DFT results

r2SCAN run on Rb3NaSc2Cl9 in P-3m1 finished: stiffness constant D in the magnon dispersion E = Dq² = 466 meV Å², exchange stiffness constant = 0.46 pJ/m